DFT results

Formula; Symmetry; Method; Calculated energy band gap [eV]; experiment
alpha-LiAlO2; R-3m; r2SCAN+rVV10; 7.50; -
Pb₈Ti₇NbO₂₄; Pm-3m, #221; HSE06; 0.00; -
Mg₂Zn; Fm-3m, #225; HSE06; 0.00; -
sodium aluminium hydride (NaAlH₄); I4₁/a, #88; HSE06; 5.78; -
BaGe₂P₂; P4₂mc, #105; an optimally tuned hybrid with spin-orbit coupling; 1.18; -
ZnPt3O6; Cmmm; HSE06; 1.22; -
Hg₂GeSe₄; I-4, #82; r2SCANh; 1.32; band gap = 1.17 eV (low-temperature tetragonal)
Cu₈In₄Al₄OTe₁₅; P1, #1; HSEsol; 1.21; -
Al₃O₃N; R-3m, #166; HSE06; 5.90; -
Mg4HgSe5; R3m; HSE06; 1.72; -
Y24AgAl7O48; Cm; HSE06; 1.90; -
Ba₃ZnON₂; P4/mmm, #123; HSE06; 1.25; -
CuMgInTe₃; Cm, #8; HSE06; 1.37; -
potassium dititanate (K₂Ti₂O₅); C2/m, #12; HSE06; 5.18; -
WMoO4; P-1; HSE06; 0.00; -
Be₅Te₃Se₂; I-4m2, #119; HSE06; 2.66; -